An O atom (neighbours Ga at 1.90 Å (which has 4 O), Ga at 1.95 Å (4 O), Zn at 2.09 Å (4 O), In at 2.27 Å (2 O); 2.98 Å from the defect) at an O vacancy holding one H (charge -1; as H on metal; the missing O was bonded to 2 In and 2 Zn; nearest metals Zn at 1.7 Å, Zn at 1.9 Å, In at 2.7 Å, In at 2.7 Å and Ga at 3.2 Å) in InGaZnO₄ (amorphous, quench rate = 270 K/ps) was studied in r2SCAN ΔSCF (remark: not checked against measurements; a learned potential made the glass; metals trap two of the electrons, and in HSE06 such forms are almost never as stable as charge +1; includes a lasting rearrangement of the glass; without the cell's charged background, about 0.2 eV higher per unit of positive charge), where its O 1s XPS binding energy shift vs. the mean over O atoms in the defect-free film equals 0.81 eV.